Calculated properties

Si: the Si(001) surface with 1 N and 3 O added, structure b836eb
functional: PBEsol
relative energy (starting structure = 0): -4.61 eV